Formula	System	Theory	Remark	Result
Si(110) surface covered with adsorbed hydrogen	reaction H* + H* → H2(g) (recombinative desorption) at two bonded surface atoms (Si-H and Ge-H), lateral cell area of 1.25 nm²	HSE06-D3(BJ)//r²SCAN+rVV10	not checked against measurements; other bonds change too; the surface rearranged as it relaxed	energy change of reaction, final state = separated products 1.85 eV; reaction energy with products still adsorbed 1.76 eV; energy cost of desorbing the gaseous product from the surface 0.09 eV
β-Si3N4(0001) with 6.0 OH and 6.0 NH per nm², carrying the product of O-H* + Ru(EtCp)2 → O-Ru(EtCp)* + EtCpH	reaction Ru(EtCp)* + H2 → RuH* + EtCpH, slab cell with a surface area of 1.50 nm²	optB88-vdW//r²SCAN+rVV10	not checked against measurements; the slab has a lower form	ΔE, separated reactants → adsorbed products 0.16 eV; overall reaction energy, separated reactants to separated products (annealed surface) 3.44 eV
C$_{2}$H$_{4}$* dissociation into CH$_{2}$CH* and H* on the Si-terminated C49-TiSi$_{2}$(021) surface (a < c < b)	-	RPBE//rev-vdW-DF2	not checked against measurements	ΔE$_{r}$ (each adsorbed species calculated separately) 0.07 eV
clean (110) surface of tungsten	reaction ZrCl4 → ZrCl3* + Cl* at a full inhibitor layer of (dimethylamino)trimethylsilane (bound by SiMe3(NMe2) → SiC5H14N* + ½ H2; 2.0 per nm²), slab cell with a surface area of 1.48 nm²	optB88-vdW//r²SCAN+rVV10	not checked against measurements; the inhibitors move aside, over an unknown barrier	ΔE, separated reactants → adsorbed products -2.09 eV
CHCHCHCHCH* dissociation to CHCHCHCHC* + H* at the (10-11) surface of ruthenium	-	rev-vdW-DF2	not checked against measurements	ΔE$_{r}$ (each adsorbed species calculated separately) -0.70 eV
reaction Ti(CH3CH(CH3)O)2N* + H* → Ti(CH3CH(CH3)O)N* + CH3CH(CH3)OH* on N/Ti-terminated TiN(100)	-	optB88-vdW//rev-vdW-DF2	this method puts whole depositions too far uphill	ΔE$_{r}$ (each adsorbed species calculated separately) 1.80 eV
elementary step SiBrCH$_{3}$* → CH$_{3}$* + SiBr* over the Si termination of hexagonal MoSi$_{2}$(10-11)	-	optB88-vdW//rev-vdW-DF2	not checked against measurements	ΔE$_{r}$ (each adsorbed species calculated separately) -0.06 eV
OH-terminated a-WO$_{3}$ (4.1 OH/nm²) as a model for tungsten native oxide	reaction O-H* + HfCp2Cl2 → O-Hf(C5H5)Cl2* + CpH (HfCp2Cl2 = dichlorobis(cyclopentadienyl)hafnium), slab cell with a surface area of 1.46 nm²	rev-vdW-DF2//r²SCAN+rVV10	not checked against measurements; one patch of a glass that a learned potential made	ΔE, separated reactants → adsorbed products -0.63 eV; ΔE, separated reactants → separated products -0.26 eV; reaction energy for desorption of the gaseous product 0.37 eV
I atom transfer from adsorbed SiF$_{2}$I$_{2}$ to the Si-terminated (112) surface of tetragonal WSi$_{2}$, leaving SiF$_{2}$I*	-	r²SCAN+rVV10//rev-vdW-DF2	not checked against measurements	ΔE$_{r}$ (each adsorbed species calculated separately) -1.65 eV
reaction AlCpCl2* → AlCl2* + (Cp)* on Al/Ni-terminated NiAl(110)	-	optB88-vdW//rev-vdW-DF2	this method puts whole depositions too far uphill	ΔE$_{r}$ (each adsorbed species calculated separately) 0.22 eV
the reaction MoCl4* + SiH3* → MoCl3* + SiH3Cl* on Mo(110)	-	r²SCAN+rVV10//rev-vdW-DF2	this method puts whole depositions too far uphill	ΔE$_{r}$ (each adsorbed species calculated separately) 1.28 eV
elementary step cyclo[CH(SiI)CHCHCHCH]* → C5H5* + SiI* on TiSi(210) (Si termination, cell axes b < c < a)	-	RPBE//rev-vdW-DF2	not checked against measurements	ΔE$_{r}$ (each adsorbed species calculated separately) -0.18 eV
AlI$_{3}$* + ScI$_{3}$* → AlI$_{4}$* + ScI$_{2}$* on Al$_{3}$Sc(111) (Al/Sc termination)	-	r²SCAN+rVV10//rev-vdW-DF2	this method puts whole depositions too far uphill	ΔE$_{r}$ (each adsorbed species calculated separately) 1.69 eV
AlN(0001), with NH2 on three in four of the top Al atoms and NH3 on the rest	reaction N-H* + Hf(MeCp)2Me2 → N-Hf(MeCp)2Me* + CH4 (with that N pulled off the surface in the product's settled form, so that the unit has no bond to the surface; Hf(MeCp)2Me2 = dimethylbis(methylcyclopentadienyl)hafnium), 1.00 nm² cell	ωB97M-V//r²SCAN+rVV10	not checked against measurements; a product has no bond to the surface, and might desorb; the polar slab has an unscreened field	ΔE, separated reactants → adsorbed products -0.34 eV; ΔE, separated reactants → separated products -0.08 eV; overall reaction energy, separated reactants to separated products (annealed surface) -0.13 eV; reaction energy for desorption of the gaseous product 0.27 eV
cleavage of adsorbed cyclo[CH(SiCl$_{2}$)CHCHCHCH] into adsorbed cyclopentadienyl and adsorbed SiCl$_{2}$ on the Si-terminated NbSi$_{2}$(10-12) surface	-	optB88-vdW//rev-vdW-DF2	not checked against measurements	ΔE$_{r}$ (each adsorbed species calculated separately) 0.23 eV
Ti(C$_{2}$H$_{4}$)Br$_{3}$* → TiBr$_{3}$* + C$_{2}$H$_{4}$* on Al-terminated Al$_{3}$Ti(110)	-	optB88-vdW//rev-vdW-DF2	this method puts whole depositions too far uphill; the program warned about an electronic state	ΔE$_{r}$ (each adsorbed species calculated separately) 0.39 eV